Calculated properties

| Formula | System | Theory | Remark | Molecular adsorption energy, E(surface + molecule) − E(surface) − E(molecule) [eV] |
|---|---|---|---|---|
| bare Ru(0001) | tricarbonyl(2,3-dimethylbutadiene)ruthenium adsorbed on a full inhibitor layer of butanethiol (bound by BuSH → C4H9S* + ½ H2; 5.7 per nm²), less one molecule per cell,, 1.57 nm² cell | optB88-vdW//r2SCAN+rVV10 | not checked against measurements | -0.81 |
| OH-covered Cu2O(100) (5.6 bridging OH per nm²), a model for native Cu oxide | HfCl4 adsorbed on a full inhibitor layer of acetic acid (bound by AcOH + OH* → C2H3O2* + H2O; 5.6 per nm²), cell footprint 1.43 nm² | HSE06-D3(BJ)//r2SCAN+rVV10 | not checked against measurements | -1.96 |
| a-SiO2 (4.1 OH/nm²) | dicarbonyl(cyclopentadienyl)cobalt adsorbed on a full inhibitor layer of bis(dimethylamino)dimethylsilane (bound by SiMe2(NMe2)2 + H* → SiC4H12N* + C2H7N; 2.1 per nm²), less one molecule per cell,, cell footprint 1.45 nm² | r2SCAN+rVV10 | not checked against measurements; one patch of a glass that a learned potential made; the reference layer relaxed to a lower form; the slab has a lower form | -0.67 |
| TiN(100) (clean surface) | Mo(CO)6 adsorbed on a full inhibitor layer of trimethoxy(propyl)silane (bound by Si(nPr)(OMe)3 → SiC5H13O2* + CH3O*; 1.7 per nm²), less one molecule per cell,, cell footprint 1.78 nm² | optB88-vdW//r2SCAN+rVV10 | not checked against measurements; the adsorbed precursor has a lower state, perhaps behind a barrier | -1.15 |